First-principles data

formula  space group  method  remark  alloy formation enthalpy from the Amm2 parent compounds Pd4Pt2Si3 and Ni4Pt2Si3 [meV/atom]
NiPd3Pt2Si3  Amm2  WC  doubtful: it includes the strain energy of another functional's geometry  -20.07